Simulation summary

With r2SCAN+rVV10, we obtain for the neutral point defect V_{La} in lanthanum diiodide (Cm) (36-atom cell) an average DOS within approximately ±0.4 eV of the Fermi level of 0.664 states/eV per atom.
With DFT-r2SCAN, we obtain for InAuLaSr (F-43m) an average DOS within approximately ±0.4 eV of the Fermi level of 0.628 states/eV per atom.
With HSE06+D3(BJ), we obtain for the neutral point defect V_{Se} (site 3 of 9) in Pt5Se9Te (P3m1) (45-atom cell) an average DOS within approximately ±0.4 eV of the Fermi level of 0.157 states/eV per atom.
Calculations on the point defect Pt_{Fe} in FeCo2Si (Fm-3m) (25% Pt) with DFT-r2SCAN yield an average DOS within approximately ±0.4 eV of the Fermi level of 0.425 states/eV per atom, a spin polarization near the Fermi level of -23.61 %, a net magnetic moment of the simulation cell (spin only) of 20.89 μB and a max. atomic spin moment ms of 3.101 μB.
With DFT-HSE06, we obtain for a neutral V vacancy in TaNb2VN4 (P-6m2) (32-atom cell) an average DOS within approximately ±0.4 eV of the Fermi level of 0.197 states/eV per atom, a spin polarization near the Fermi level of 7.95 %, a net magnetic moment of the simulation cell (spin only) of 2.092 μB and a max. atomic spin moment ms of 0.752 μB.
Calculations on the point defect Sn_{Pb} in Pb3La5Sb (P63/mcm) (8.33% Sn) with DFT (LDA) yield an average DOS within approximately ±0.4 eV of the Fermi level of 0.849 states/eV per atom.
Calculations on the neutral point defect V_{Pt} (site 5 of 5) in Cu4Pt5 (P1) (36-atom cell) with DFT-PBEsol yield an average DOS within approximately ±0.4 eV of the Fermi level of 0.845 states/eV per atom.
With DFT-PBEsol, we obtain for a neutral Ga-on-Pd antisite in Sr2PdGa3 (P-6m2) (24-atom cell) an average DOS within approximately ±0.4 eV of the Fermi level of 0.573 states/eV per atom.